Calculated properties

crystal	symmetry	case	functional	result	experimental value
Ag2BiSbF8	I4/mmm	-	DFT (PBEsol)	volume per atom 14.7 Å3/atom	-
AlInN₂	No. 33	-	HSE12s	calculated direct gap Eg,dir 2.975 eV	Al0.5In0.5N (alloy, wurtzite, P63mc): optical gap 2.56 eV (film, sputtered on sapphire, degenerate n-type 10^20-10^21 cm-3, Burstein-Moss shifted)
Al₅PdRh₄	No. 123	-	SevenNet-0 (machine-learned potential)	volume per atom 13.7 Å3/atom	-
Ni₂Se₃	No. 167	(0001) slab, 10.4 Å thick film	PBEsol+DMFT	maximum dynamically screened moment of a d shell in the paramagnetic state 0.133 Bohr magnetons; maximum instantaneous local moment of a d shell 1.086 Bohr magnetons; mass enhancement m*/m 1.193	-
SnGe₄Se₄Te	No. 160	(112̄0) slab, 4.0 Å thick film	hybrid DFT (HSE06)	surface energy σ 0.15 J/m2	-
B-Nb₂O₅	-	Li dopant on a Nb site, 1-in-8 replacement	hybrid DFT (HSE06)	calculated E_gap (HOMO-LUMO) 2.336 eV; total magnetization of the cell 4 Bohr magnetons; max. atomic spin moment ms 1.463 Bohr magnetons	-
Au8Cu3	C2/m	neutral Au vacancy (site 4 of 4), 33-atom cell, Cu-rich	DFT (PBEsol)	formation energy E_f 0.77 eV	-
B2 InPd	-	Ru dopant on a Pd site, 1-in-16 replacement	hybrid DFT (HSE06)	near-Fermi-level density of states (DOS, window half-width ≈ 0.4 eV) 0.259 states/eV per atom	-